Computed values

- In₃AsS₃(010) slab [Cm, no. 8], 10.1 Å thin film: r2SCAN E_vac − E_CBM 4.42 eV
- AsP [P2₁/m, no. 11], isolated sheet, 4 monolayers: rVV10 E_vac − E_CBM 4.65 eV
- BaAl₂Te₄(101) slab [P4/nbm, no. 125], 13.1 Å thin film: HISS E_vac − E_CBM 3.38 eV
- RbO₄Br(100) slab [Pnma, no. 62], 4.7 Å thin film: r2SCAN E_vac − E_CBM 3.20 eV
- CsYMnBr₆(11-20) slab [P312, no. 149], 3.5 Å thin film: LDA+U+SOC E_vac − E_CBM 3.19 eV
- NaHgPS₄(100) slab [I-4, no. 82], 12.7 Å thin film: r2SCAN (remark: doubtful: the cells may differ in a second way, such as a distortion that only some of them made, so their differences needn't come from the stated change) E_vac − E_CBM 3.26 eV
- MgCd₃STe₃(11-20) slab [R3m, no. 160], 11.2 Å thin film: HISS E_vac − E_CBM 3.67 eV
- Ba₆PtS₅(010) slab [C2/m, no. 12], 6.7 Å thin film: HSE12s+SOC E_vac − E_CBM 2.45 eV
- AcOH(10-10) slab [R-3m, no. 166], 4.8 Å thin film: BEEF-vdW E_vac − E_CBM 2.84 eV
- Zn₅S₄Te(100) slab [I-4, no. 82], 13.0 Å thin film: HISS E_vac − E_CBM 3.59 eV
- Ba₂AlSiP(010) slab [P2₁/m, no. 11], 4.3 Å thin film: optPBE-vdW E_vac − E_CBM 2.17 eV
- LaCO(010) slab [C2/m, no. 12], 7.9 Å thin film: HSE06+D3(BJ) E_vac − E_CBM 1.17 eV